DFT results

Compound	Symmetry	Case	Method	Remark	Static dielectric constant ε_0	expt.
In2Se5	I4/m	-	DFT-r2SCAN	-	24.0	-
Na2CdSiSe4	I-42m	-	PBEsol+D4	-	13.3	-
Li3Ti3Ir3SnSi2	Imm2	-	r2SCAN+D3(BJ)-ATM	-	29.1	-
AgInSe2O8	C2/m	-	DFT-PBEsol	doubtful	9.6	-
AlAsO4	Cmmm	-	DFT-PBEsol	-	12.4	-
MoWS6	P4/n	-	DFT-PBEsol	doubtful: it relaxed to a cell whose proportions differ from the given one's by over 8%	11.9	-
LiHgBiF6	P3	-	DFT-PBEsol	doubtful: two programs disagree under PBEsol	29.1	-
CuAgGa2Br8	C2	at 1.5 GPa	DFT-PBEsol	-	6.0	-
Li3GaP2O8	C2/m	-	DFT-r2SCAN	-	11.6	-
Li2MgSiSe3S	P1	on the lattice of Li2MgGeSe3S	DFT-r2SCAN	-	7.0	-
NaLiIn2Te4	I-4	-	r2SCAN+D3(BJ)	-	8.6	-
MgZn3S2Se2	Amm2	-	DFT-r2SCAN	-	8.5	-
KCaBN2	I-4m2	-	N12	-	26.8	-
t-ZrO2	-	-	DFT-r2SCAN	doubtful: two programs disagree under PBEsol	55.8	static permittivity = 26 (tetragonal, ceramic, 298 K, at 100 kHz)
ScAsO4	Pbcn	-	DFT-r2SCAN	-	17.7	-
Mg3Nb2O8	C2/m	-	DFT-PBEsol	-	8.8	-
scheelite ScVO4	-	-	r2SCAN+D3(BJ)	-	21.2	-
γ-Mg2GeO4	-	-	DFT-r2SCAN	-	8.0	-
SrHN	I4mm	-	DFT-r2SCAN	-	13.0	-
cubic CaSiO3 perovskite	Pm-3m	-1% uniaxial strain along [001]	DFT-PBEsol	-	20.8	unstrained CaSiO3 (wollastonite, P-1): static permittivity = 6.2
ZnZrF6	R-3	-1.6% uniaxial strain along [0001]	DFT-r2SCAN	-	6.7	-
ScBi2SbS6	P1	+1.2% uniaxial strain along [001]	DFT-PBEsol	-	34.5	-
Cs3RbSe2	P-4m2	-	DFT-PBEsol	-	6.7	-
Ag2Al2Se3Te	C2	-	DFT-r2SCAN	-	8.8	-
SrLa2SnO6	R3	at 4 GPa	DFT-PBEsol	-	18.2	-
Zn3MoN4	Pmn21	-3% biaxial strain in the (001) plane	DFT-PBEsol	-	13.9	-
YSF	Pnma	-2% biaxial strain in the (001) plane	r2SCAN+D3(BJ)	-	10.9	-
Ba4BiSb3O10	P1	-	DFT-r2SCAN	-	21.9	-
NaAg3ZrSe4	P-43m	-	DFT-PBEsol	-	7.5	-
Zn3SeTeS	Cc	-	DFT-PBEsol	doubtful	10.6	-
PbS	P2_1/m	at 1.5 GPa	DFT-PBEsol	doubtful	34.0	PbS (Fm-3m) at ambient pressure: static permittivity = 169 (298 K)
ScAl2F9	P-3m1	-	r2SCAN+D3(BJ)-ATM	-	5.5	-